DFT results

Compound & System & Method & Remark & Initial-state O 1s binding-energy shift (relative to its element's mean in the defect-free film) [eV] & Initial-state O 1s binding-energy shift (relative to the same atom without the defect) [eV] \\
\hline
amorphous indium gallium zinc oxide with an atomic ratio of In:Ga:Zn = 2:3:1 & O atom (bonded to 2 In and 1 Ga; 2.68 Å from the defect) at an O vacancy holding two H (charge 0; as two H on metals; the missing O was bonded to 2 In and 2 Ga; nearest metals Ga at 2.2 Å, In at 2.3 Å, In at 2.4 Å, Ga at 2.5 Å and In at 3.4 Å) & r²SCAN & not checked against measurements; a learned potential made the glass; with the core hole its sign may differ & 0.04 & -0.04 \\
a-GaZnO (Ga:Zn = 5:1) & O atom (bonded to 2 Ga and 1 Zn; 3.58 Å from the defect) at an O vacancy (charge 0; the missing O was bonded to 3 Ga; nearest metals Ga at 1.5 Å, Ga at 1.7 Å, Ga at 2.4 Å, Ga at 3.1 Å and Ga at 3.4 Å) & r²SCAN & not checked against measurements; a learned potential made the glass; with the core hole its sign may differ & -0.09 & 0.01 \\
a-InGaO (In:Ga = 2:1) & O atom (bonded to 1 In and 2 Ga; 3.24 Å from the defect) at an O vacancy (charge +2; the missing O was bonded to 3 In; nearest metals In at 2.3 Å, In at 2.6 Å, Ga at 2.9 Å, In at 3.3 Å and Ga at 3.4 Å) & r²SCAN & not checked against measurements; a learned potential made the glass; without the cell's charged background, about 0.2 eV higher per unit of positive charge; with the core hole its sign may differ & 0.45 & 0.06 \\
amorphous InGaZnO₄ & O atom (neighbours Ga at 1.85 Å (which has 4 O), Zn at 1.99 Å (4 O), Zn at 2.00 Å (4 O), In at 2.44 Å (5 O); 1.94 Å from the defect) at an O vacancy (charge +2; the missing O was bonded to 1 In and 2 Zn; nearest metals Zn at 2.0 Å, In at 2.2 Å, Zn at 2.4 Å, Ga at 2.7 Å and Ga at 2.7 Å) & r²SCAN & not checked against measurements; a learned potential made the glass; without the cell's charged background, about 0.2 eV higher per unit of positive charge; with the core hole its sign may differ & 0.70 & 0.49 \\
a-InGaO (In:Ga = 1:2) & O atom (bonded to 2 In and 1 Ga; 2.81 Å from the defect) at interstitial H (charge -1; as a hydroxyl; nearest metals Ga at 2.4 Å, Ga at 2.5 Å, Ga at 2.6 Å, Ga at 2.6 Å and In at 2.8 Å) & r²SCAN & not checked against measurements; a learned potential made the glass; metals trap two of the electrons, and in HSE06 such forms are almost never as stable as charge +1; includes a lasting rearrangement of the glass; without the cell's charged background, about 0.2 eV higher per unit of positive charge; with the core hole its sign may differ & -0.31 & -0.55 \\
a-GaZnO (Ga:Zn = 1:5) & O atom (bonded to 1 Ga and 3 Zn; 2.55 Å from the defect) at an O vacancy with one H 2.6 Å away (charge -1; as H on metal; the missing O was bonded to 1 Ga and 2 Zn; the metals nearest to the vacant site are Zn at 1.4 Å, Zn at 1.5 Å, Zn at 1.8 Å, Ga at 2.5 Å and Zn at 2.9 Å) & r²SCAN & not checked against measurements; a learned potential made the glass; it may ionize in a larger cell; metals trap two of the electrons, and in HSE06 such forms are almost never as stable as charge +1; without the cell's charged background, about 0.2 eV higher per unit of positive charge; with the core hole its sign may differ & 0.01 & 0.18 \\